DFT results

α-cristobalite SiO2(101) with 4.9 F per nm², band of the Si-F stretch of F bonded to Si (mixed with the motion of the slab's own bonds; 8 modes per cell), 1.6 nm² cell by r2SCAN+rVV10 → average length of the stretching bonds 1.571 Å, longitudinal Cartesian force constant between the bonded atoms 33.5 eV/Å²
otherwise H-passivated Si(001)-(2×1) surface, band of the Ge-Si stretch of SiH3 bonded to Ge (2 modes per cell) at the reacting site after the step Si2H6(g) → SiH3* + SiH3* (at the two atoms of one dimer (bare Ge and bare Ge)), 2.4 nm² cell by r2SCAN+rVV10 (remark: the product may have lower forms) → average length of the stretching bonds 2.372 Å, longitudinal Cartesian force constant between the bonded atoms 8.6 eV/Å²